First-principles data

At the DFT (r2SCAN) level, HfMoO5 (C2/c) shows a volume per atom of 16 Å³/atom.
According to r2SCAN+rVV10, Y2PtTe2 (Pn-3m, no. 224) has a volume per atom of 28 Å³/atom.
According to DFT (r2SCAN), Ti4Pt2B9 (P3m1, no. 156) has a volume per atom of 9 Å³/atom.
At the DFT (r2SCAN) level, Zn32SiTe31 (P-4m2, no. 115) shows a volume per atom of 28 Å³/atom.
According to DFT (r2SCAN), Mo3OsPt2 (P2_1/m, no. 11) has a volume per atom of 15 Å³/atom.
According to DFT (r2SCAN), Sr2Sc2GeO3 (P4/nmm, no. 129) has a volume per atom of 18 Å³/atom.
At the DFT (r2SCAN) level, Ba6In2Al10O23(O2) (C2, no. 5) shows a volume per atom of 15 Å³/atom.
According to DFT (r2SCAN), HfTa2O7 (Ima2, no. 46) has a volume per atom of 12 Å³/atom.